| formula | case | functional | remark | result |
|---|---|---|---|---|
| WSi2(110)/Si3Ge(110) [diamond structure (100)] | - | r2SCAN+rVV10 | - | minimum interfacial distance 2.42 Å; dipole-induced potential shift at the interface -0.27 eV |
| Ba2ZnN2(110)/InNbO4(010) | - | r2SCAN+rVV10 | - | interface separation energy 1.46 J/m²; minimum interfacial distance 2.25 Å; dipole-induced potential shift at the interface -2.27 eV |
| CaGe on Cd2SeTe(110) | - | r2SCAN | - | interfacial energy γ -1.12 J/m² |
| Fm-3m Pt(111) on C2/c Y2SiO5(11-1) | - | r2SCAN+rVV10 with HSE06 band edges | this method failed a lab check: a barrier's change between two metals on one substrate | n-SBH 3.73 eV; p-SBH 2.83 eV |
| RbBr(110) on a CdSnAs2(110) substrate | - | r2SCAN+rVV10 with HSE06 band edges | - | valence band offset (film relative to the substrate) -2.69 eV; conduction band offset (film relative to the substrate) 2.48 eV |
| SrZn2P2(10-11) on a Ge3N4(10-10) substrate | - | r2SCAN+rVV10 with HSE06 band edges | - | valence band offset (film relative to the substrate) 1.66 eV; conduction band offset (film relative to the substrate) -0.71 eV |
| TiTc(110)/Si(110) | - | r2SCAN+rVV10 | - | minimum interfacial distance 2.32 Å; dipole-induced potential shift at the interface -0.38 eV |
| Au(001) on a β-NaFeO2-type MgSiN2(010) substrate | - | r2SCAN+rVV10 with HSE06 band edges | - | n-SBH 3.39 eV |
| Ir2Si(001)/V3B4(001) | - | r2SCAN+rVV10 | - | interface separation energy 4.81 J/m²; minimum interfacial distance 2.25 Å; contact potential difference (CPD) 1.10 eV |
| CaTi2O4(001) deposited on Au2O3(100) | - | r2SCAN+rVV10 with HSE06 band edges | this method failed a lab check: a barrier's change between two metals on one substrate | n-SBH 1.14 eV; p-SBH 1.36 eV |
| Au/InP junction, Au(001) on InP(001), with Se_P at the interface | 1.43×10¹⁴ atoms/cm² | HSE06 | a lone dopant may differ; an idealized interface; the same calculation in r2SCAN failed its lab check on Si and Ge | electron Schottky barrier height 0.13 eV; valence-band Schottky barrier 1.22 eV |
| Pm-3m ScRh3(100) on F-43m TiPtGe(100) | - | r2SCAN+rVV10 | this method failed a lab check: work of separation | interface separation energy 4.02 J/m² |